{"compound": "CuZr3Te6", "space_group": "P31m", "method": "r2SCAN", "formation enthalpy [eV/atom]": -0.9}
{"compound": "CaCdO2", "space_group": "R-3m", "method": "r2SCAN", "formation enthalpy [eV/atom]": -2.3}
{"compound": "Zn3Sb4O6F6", "space_group": "I-43m", "method": "r2SCAN", "formation enthalpy [eV/atom]": -2.0}
{"compound": "cubic BAs", "space_group": "F-43m", "method": "HSE06", "formation enthalpy [eV/atom]": -0.1}
{"compound": "LiMg3GaO5", "space_group": "Cm", "method": "HSE06", "formation enthalpy [eV/atom]": -2.5}
{"compound": "BaPdBi", "space_group": "P6_3/mmc", "method": "r2SCAN", "formation enthalpy [eV/atom]": -0.8}
{"compound": "Li2HgBr4", "space_group": "Pc", "method": "PBEsol", "formation enthalpy [eV/atom]": -1.1}
{"compound": "LiCuF4", "space_group": "Cmmm", "method": "HSE06", "formation enthalpy [eV/atom]": -2.0}
{"compound": "KTl2NbTe4", "space_group": "I-42m", "method": "r2SCAN+rVV10", "formation enthalpy [eV/atom]": -0.6}
{"compound": "Hf2Nb3H3", "space_group": "P4/nmm", "method": "r2SCAN", "formation enthalpy [eV/atom]": -0.3}
{"compound": "Ag3GaBr4", "space_group": "Pm-3m", "method": "r2SCAN+rVV10", "formation enthalpy [eV/atom]": -0.4}
{"compound": "BaPd2P2", "space_group": "I4/mmm", "method": "r2SCAN", "formation enthalpy [eV/atom]": -0.8}